Computed values

free pair of neutral gallium and rhodium atoms, lowest electronic state found, relative to the separate atoms; scalar-relativistic PBE0 (remark: not checked against measurements); potential energy of interaction with the atoms 0.3 Å apart 8747.6 eV; potential energy of interaction with the atoms 0.35 Å apart 5859.7 eV; potential energy of interaction with the atoms 0.4 Å apart 4065.9 eV; potential energy of interaction with the atoms 0.45 Å apart 2932.8 eV; potential energy of interaction with the atoms 0.5 Å apart 2122.0 eV; potential energy of interaction with the atoms 0.6 Å apart 1107.8 eV
amorphous InGaZnO_x (In/Ga/Zn molar ratio 1/3/6), Ga atom (with a share of the trapped electrons; neighbours O at 1.84, 1.85 and 2.02 Å; nearest metal Ga at 2.51 Å; 1.67 Å from the defect) at an O vacancy (charge 0; the missing O was bonded to 1 In, 2 Ga and 1 Zn; nearest metals Ga at 1.7 Å, Ga at 1.7 Å, Zn at 1.8 Å, In at 2.7 Å and Ga at 3.2 Å); LAK on r2SCAN geometries (remark: such values missed their lab check; a learned potential made the glass); nuclear quadrupole coupling constant C_Q of ⁷¹Ga 30.0 MHz; quadrupole asymmetry parameter η 0.22